compound	symmetry	system	functional	ΔH<sub>f</sub> [eV per atom]
YScAlN<sub>3</sub>	P3m1, trigonal	-	DFT-PBEsol	-1.63
TiBr<sub>3</sub>	R-3, rhombohedral	2D sheet, 1L nanosheet	PBE+D3(BJ)	-1.38